Calculated properties

* BiZnBa2Sb (Ima2), +2.4% biaxial strain in (100), no Poisson relaxation: DFT-LDA harmonic mean of the directional hole effective masses 0.194 m0, E(ε) − E(0) 11.64 meV atom⁻¹, average in-plane stress (tensile positive) 2.124 GPa
* TiZrO4 (C2/m): DFT (PBE) (remark: doubtful) harmonic mean of the directional hole effective masses 2.333 m0
* ZnCdTe2 (P-4m2), biaxially strained by -2% in the (001) plane: PW91 harmonic mean of the directional hole effective masses 0.152 m0, E(ε) − E(0) 4.181 meV atom⁻¹, average in-plane stress (tensile positive) -1.037 GPa
* Hf5PbBa4O15 (P4/mmm): DFT (r2SCAN) harmonic mean of the directional hole effective masses 1.749 m0
* Pb5Zr3Sn2O15 (R3m): DFT (PBE) (remark: doubtful) harmonic mean of the directional hole effective masses 1.883 m0
* SbNbC2, sheet, -2.4% uniaxial strain in its plane, at right angles to a shortest lattice vector: DFT (PBE) harmonic mean of the directional hole effective masses 0.589 m0
* InGaSSe (R3m), +3% uniaxial strain along [11-20]: DFT-LDA harmonic mean of the directional hole effective masses 0.164 m0
* AlGa2ScN4 (P-42m): SCAN harmonic mean of the directional hole effective masses 1.579 m0
* monoclinic HfO2 (P21/c), +2% biaxial strain in the (001) plane: DFT (PBEsol) (remark: doubtful) harmonic mean of the directional hole effective masses 2.293 m0
* ZrGeSi2O8 (Pm): mBJ harmonic mean of the directional hole effective masses 1.999 m0
* Cd2Mg2STe3 (Pmm2): DFT (r2SCAN) harmonic mean of the directional hole effective masses 0.575 m0
* Ti2PbSrO6 (P4/mmm), biaxially strained by +1.2% in the (001) plane: DFT (PBE) (remark: doubtful) harmonic mean of the directional hole effective masses 1.694 m0
* LiBiO2 (P4mm): PBE+D3(BJ) harmonic mean of the directional hole effective masses 0.732 m0
* ZnGeO2 (P4mm): LAK (remark: doubtful) harmonic mean of the directional hole effective masses 0.922 m0
* Al2In2As3Sb (Pm): DFT (PBEsol) (remark: doubtful) harmonic mean of the directional hole effective masses 0.089 m0
* α-AlF3 (R-3c), at 8 gigapascals: WC (remark: doubtful) harmonic mean of the directional hole effective masses 3.772 m0
* Rb5AgTe3 (P-62m), at 2 GPa: DFT (PBEsol) harmonic mean of the directional hole effective masses 1.345 m0
* YBO3 (Pm-3m): DFT-LDA harmonic mean of the directional hole effective masses 0.704 m0
* Ga2SrAs2 (P21/c), biaxially strained by -1% in the (001) plane: TASK harmonic mean of the directional hole effective masses 0.655 m0
* alpha-Si3N4 (P31c), -1.5% [0001] uniaxial strain: PW91 harmonic mean of the directional hole effective masses 1.323 m0
* Sn2LaKO6 (Amm2), biaxially strained by +2% in the (010) plane: DFT (r2SCAN) (remark: doubtful) harmonic mean of the directional hole effective masses 1.808 m0
* InScY2N4 (R3m): r²SCAN+rVV10 harmonic mean of the directional hole effective masses 0.441 m0
* AlScYLaO6 (R3), biaxially strained by +2.4% in the (10-10) plane: DFT (PBE) (remark: doubtful) harmonic mean of the directional hole effective masses 1.831 m0
* SnWO5 (Pm): DFT (PBEsol) (remark: doubtful) harmonic mean of the directional hole effective masses 2.131 m0
* GaAlCu2O4 (P-3m1): rSCAN (remark: doubtful) harmonic mean of the directional hole effective masses 4.180 m0
* AuSbV2O7 (C2), +3% biaxial strain in the (001) plane: LDA+U (remark: doubtful) harmonic mean of the directional hole effective masses 1.781 m0
* TaTiAlO6 (P42nm): RPBE harmonic mean of the directional hole effective masses 2.049 m0
* Cu2O (Pn-3m), +2% uniaxial strain along [110]: DFT (PBE) harmonic mean of the directional hole effective masses 0.450 m0, E(ε) − E(0) 0.408 meV atom⁻¹, σ (uniaxial, tension positive) 0.503 GPa [expt.: unstrained Cu2O (Pn-3m): hole mass 0.58 m_e (cyclotron resonance)]
* Zn4CdMgO6 (P3m1): DFT (PBE) harmonic mean of the directional hole effective masses 0.647 m0
* La2ScAlO6 (P4/mmm), at 2 GPa: DFT (PBEsol) (remark: doubtful) harmonic mean of the directional hole effective masses 0.911 m0
* NbLi2AsO6 (R-3): DFT (PBE) harmonic mean of the directional hole effective masses 2.232 m0
* AuAgO (Cmme): DFT (PBE) harmonic mean of the directional hole effective masses 0.304 m0